Computed values

Within r²SCAN+rVV10, a B atom (bonded to 3 C, and to O of the surface) of intact adsorbed BMe3 on OH-terminated amorphous Al2O3 (7.2 OH nm⁻²) (adsorbed at an areal density of 0.90/nm²) (remark: one small patch, and a learned potential made the glass; the surface is metastable, as it has a lower form) is found to have a shortest B–C bond length of 1.61 Å, a longest B–C bond of 1.63 Å, a distance from adsorbate B to the bonded surface O atom of 1.64 Å and a z coordinate relative to the highest non-hydrogen atom of the slab without adsorbate of 0.7 Å.